Simulation summary

We ran r2SCAN+rVV10 on a (210)-oriented surface of cubic Mn6 O25 Ti8 (No. 221) (remark: may be polar) and found that its surface energy is 1.19 J/m².

We ran DFT (LDA) on tetragonal Cu2 Sc1 Si2 (No. 139) (elements: metals) and found that its energy of the cheapest swap of two unlike atoms is 1.46 eV.

We ran DFT-r2SCAN on a (011)-oriented surface of monoclinic Be1 Na2 Se4 Si1 (No. 5) (remark: perhaps lowered by a distortion) and found that its surface energy is 0.39 J/m².

When cubic Ba4 Bi1 Se3 (No. 221) is calculated with r2SCAN+rVV10, the largest atomic moment is 0.40 μB, the magnetisation is 0.03 T, the size of the spin polarisation at Fermi level is 48 % and the lead of parallel spins over the best other order is 6 meV per magnetic atom.